Simulation summary

- SiO2/Si0.75Ge0.25(001) interface with the Si0.75Ge0.25 strained to Si, Si dangling bond (backed by two Si and one Ge, a model of the Pb1 centre) near the interface, 1.0 Å into the Si0.75Ge0.25 from interface 1, total charge 0, reaction: Si-H + HF → Si-F + H2: RPBE (remark: one path at one site in one model; the products have a lower arrangement; not checked against measurements) FS energy vs. lone neutral passivated center and HF(g) 0.60 eV
- a Si dangling bond (backed by two Ge and one O) near the interface of HfO2/SiO2 on Si0.75Ge0.25(001) strained to Si, 0.4 Å into the Si0.75Ge0.25 from interface 4, the lower (001) face of Si0.75Ge0.25 against SiO2, total charge 0, reaction: Si-H + HF → Si-F + H2: RPBE (remark: one path at one site in one model; the products have a lower arrangement; not checked against measurements) FS energy vs. lone neutral passivated center and HF(g) -0.86 eV
- interface between SiO2 and Si(001), Si dangling bond (backed by three Si, a model of the Pb1 centre) near the interface, 0.6 Å into the Si from interface 2, total charge 0, reaction: Si-H + HF → Si-F + H2: r2SCAN (remark: one path at one site in one model; the products have a lower arrangement; not checked against measurements) FS energy vs. lone neutral passivated center and HF(g) -0.57 eV
- near-interface trivalent silicon (two N back bonds, one O back bond), Si2N2O on Si(001), 3.5 Å into the amorphous Si2N2O from interface 1, total charge 0, reaction: Si-H + HF → Si-F + H2: RPBE (remark: one path at one site in one model; the products have a lower arrangement; not checked against measurements) FS energy vs. lone neutral passivated center and HF(g) 0.22 eV
- gallium dangling bond back-bonded to three nitrogen atoms near the interface of Al2O3 with the (0001) surface of Al0.25Ga0.75N, 0.9 Å into the Al0.25Ga0.75N from interface 1, the Ga face, (0001), of Al0.25Ga0.75N against Al2O3, total charge 0, reaction: Ga-H + HF → Ga-F + H2: HSE06 (remark: one path at one site in one model; an end point may not be fully relaxed; the products have a lower arrangement; not checked against measurements) FS energy vs. lone neutral passivated center and HF(g) 0.14 eV
- N3≡Ga• dangling bond near the Si3N4/Al0.25Ga0.75N polar-face interfaces, 0.6 Å into the Al0.25Ga0.75N from interface 1, the metal face, (0001), of Al0.25Ga0.75N against Si3N4, total charge 0, reaction: Ga-H + HF → Ga-F + H2: HISS (remark: one path at one site in one model; the bonds that change differ from those named; not checked against measurements) FS energy vs. lone neutral passivated center and HF(g) -0.48 eV, reaction energy referenced to isolated reactants, with the products fully separated -1.32 eV